Simulation summary

Task: estimate the DFT (r2SCAN) result for an O atom (bonded to 2 In and 2 Ga; 3.58 Å from the defect) at interstitial H (charge -1; as a hydroxyl; nearest metals Ga at 2.4 Å, Zn at 2.8 Å, In at 2.9 Å, Ga at 3.0 Å and Ga at 3.2 Å) in InGaZnO4 (amorphous, low density, 5.24 g/cm³) (remark: such values missed their lab check; a learned potential made the glass; it may ionize in a larger cell; metals trap two of the electrons, and in HSE06 such forms are almost never as stable as charge +1; includes a lasting rearrangement of the glass).
Answer: ¹⁷O quadrupolar coupling constant C_Q -1.93 MHz and quadrupolar asymmetry parameter η_Q 0.79

Q: What does DFT (r2SCAN) give for an O atom (bonded to 1 In and 3 Zn; 3.62 Å from the defect) at interstitial H (charge -1; as a hydroxyl; nearest metals Zn at 2.4 Å, Zn at 2.4 Å, Ga at 3.1 Å, In at 3.4 Å and Ga at 3.4 Å) in amorphous indium gallium zinc oxide with an atomic ratio of In:Ga:Zn = 1:1:4 (remark: such values missed their lab check; a learned potential made the glass; metals trap two of the electrons, and in HSE06 such forms are almost never as stable as charge +1)?
A: The ¹⁷O quadrupolar coupling constant C_Q is -2.33 MHz and the quadrupolar asymmetry parameter η_Q is 0.82.

Task: estimate the LAK on r2SCAN geometries result for an O atom (bonded to 3 In at 2.10 Å) in amorphous indium gallium zinc oxide with an atomic ratio of In:Ga:Zn = 5:1:6 (defect-free, melt-quenched sample 2) (remark: such values missed their lab check; a learned potential made the glass).
Answer: ¹⁷O quadrupolar coupling constant C_Q 4.43 MHz

Q: What does HSE06 on r2SCAN geometries give for an O atom (bonded to 2 Ga and 2 Zn; 3.83 Å from the defect) at an O vacancy (charge +2; the missing O was bonded to 2 In, 1 Ga and 1 Zn; nearest metals In at 2.1 Å, Ga at 2.2 Å, Zn at 2.5 Å, Zn at 3.6 Å and In at 3.6 Å) in amorphous indium gallium zinc oxide with an atomic ratio of In:Ga:Zn = 1:3:2 (remark: such values missed their lab check; a learned potential made the glass)?
A: The ¹⁷O quadrupolar coupling constant C_Q is -3.29 MHz.